Formula & Case & Functional & Remark & Result \\
\hline
amorphous In-Ga oxide (In:Ga = 3:1) & O atom (bonded to 2 In and 1 Ga; 3.28 Å from the defect) at an O vacancy with one H 3.2 Å away (charge -1; as H on metal; the missing O was bonded to 4 In; the metals nearest to the vacant site are In at 1.8 Å, In at 1.8 Å, In at 2.4 Å, In at 3.8 Å and In at 3.8 Å) & r²SCAN & such values missed their lab check; a learned potential made the glass; metals trap two of the electrons, and in HSE06 such forms are almost never as stable as charge +1 & ¹⁷O QCC (C_Q) 4.94 MHz; quadrupolar asymmetry 0.20 \\
wurtzite ZnO with Na on 16.7% of the cation sites and In on 16.7% of the cation sites & stress-free, one quasi-random Zn32Na8In8O48 cell & HSE & not checked against measurements & ε_⊥(0) relative to c at fixed strain 8.86; static dielectric tensor component ε_33 at fixed strain 9.78 \\
product complex of the gas-phase protolysis Rh(C2H4)2(acac) + HBr → Rh(C2H4)2Br + Hacac & singlet; Hacac: acetylacetone (enol), acac: acetylacetonate & ωB97X-D3(BJ) & - & distance between the H and O atoms that become bonded in the reaction 1.00 Å; H–O Mayer BO (bond made in the reaction) 0.90 \\
layered hexagonal AlN co-doped with 25 cat% Be and 25 cat% Sn, held flat & zero stress, one Al24Be12Sn12N48 special quasirandom structure (SQS) & r²SCAN+rVV10 & not checked against measurements & energy above the wurtzite phase 300.3 meV per formula unit \\
amorphous ternary oxide containing gallium and zinc in a mole ratio of 5 to 1 & Ga atom (bonded to 4 O; 2.71 Å from the defect) at an O vacancy (charge +2; the missing O was bonded to 3 Ga; nearest metals Ga at 1.7 Å, Ga at 2.4 Å, Ga at 2.7 Å, Ga at 2.9 Å and Ga at 3.2 Å) & LAK on r²SCAN geometries & such values missed their lab check; a learned potential made the glass & gallium-71 quadrupolar coupling C_Q 18.7 MHz \\
diffusion of the interstitial H along the (112)[1-10] symmetric tilt grain boundary in C11b MoSi2 & - & RPBE & not checked against measurements & defect segregation energy with respect to bulk MoSi2 (negative = bound) -0.85 eV \\
amorphous HfO2 with a surface OH density of 6.7 nm⁻² & Hf atom (in Cl2Hf; bonded to 2 Cl, and to 4 O of the surface) of the adsorbed product of the step O-H* + O-HfCl3* → (O)2HfCl2* + HCl (earlier: HfCl4 binds at O-H and loses Cl as HCl), surface coverage 0.84 nm⁻² & HSE06 ΔSCF on r²SCAN+rVV10 geometries & its lab check passed, but had no case like this; one small patch, and a learned potential made the glass; the product may have lower forms; less sure for a transition metal in a compound & ΔBE(Hf 4f7/2) vs. the substrate peak 0.52 eV \\
the aqueous half-reaction [TiCl(OH)4]⁻ + e⁻ ⇌ [TiCl(OH)4]²⁻ & - & PBE0-D3(BJ)/SMD//B3LYP-D4 with no outer waters and a literature proton hydration energy & the same calculation in ωB97M-V/SMD missed its lab check; the method's mean absolute error on like measurements is 0.38 V & E° vs SHE -1.45 V \\